| compound | space group | functional | result |
|---|---|---|---|
| Pd₂Pt₃Cu | C2/c | r2SCAN meta-GGA | dNN(Pd–Cu) 2.68 Å; dNN(Pd–Pt) 2.68 Å; minimum Pt–Pt interatomic distance 2.71 Å |
| TaAuAl | P4/nmm | r2SCAN meta-GGA | dNN(Au–Al) 2.70 Å; minimum Ta–Ta interatomic distance 2.72 Å |